First-principles data

Formula; Symmetry; Case; Theory; Unpaired electrons (charge +4); Unpaired electrons (charge +2); Unpaired electrons (charge +1); Unpaired electrons (charge 0); Unpaired electrons (charge -2)
orthorhombic YSi3N5; P2_12_12_1; silicon interstitial; r²SCAN with HSE06 band edges; 0.00; 0.00; 1; 0.00; 0.00